Compound  Symmetry  Functional  Hf-5d N(E_F) per eV per Hf atom  Co-3d N(E_F) per eV per Co atom  B-2p N(E_F) per eV per B atom
orthorhombic CoHf3B7  Cmcm  r²SCAN  0.37  0.97  0.10